Calculated properties

compound, system, functional, remark, result
"freestanding (011)-oriented Hf0.5Zr0.5O2 thin film 8 cation layers thick, cut from the ferroelectric orthorhombic Pca2_1 phase", "P_s along c, interleaved Hf and Zr atomic layers, nothing adsorbed", r2SCAN+rVV10, not checked against measurements; it may have no barrier to the lower form; only metastable; the k-mesh can miss a band edge, "χ (bulk CBM, P⁺ surface) 0.80 eV; bulk-based EA of the negatively polarized surface 2.54 eV"
a free-standing (100) film of 8 cation layers cut from tetragonal (P42/nmc) HfO2, "indexed on a 3.6 × 3.6 × 5.2 Å cell, with 1 × (O replaced by 2 F) on each face per 37 Å² cell", HSE06 on r2SCAN+rVV10 geometries, not checked against measurements; it may have no barrier to the lower form; only metastable; the k-mesh can miss a band edge, E_ea relative to the bulk conduction-band edge (mean of both sides) 2.91 eV
6-cation-layer (0001) free-standing slab of La2O3 in the hexagonal P-3m1 phase, "indices based on a 3.9 × 3.9 × 6.1 Å unit cell, 2×2 in-plane supercell, no adsorbates", one-shot HSE06 on r2SCAN+rVV10 orbitals and geometries, not checked against measurements; the k-mesh can miss a band edge, E_ea relative to the bulk conduction-band edge (mean of both sides) 0.90 eV